Calculated properties

- A15 Mo3Si (Pm-3n): DFT (PBEsol) (remark: without LO-TO splitting) maximum zone-center phonon frequency (no LO-TO splitting) 339 cm⁻¹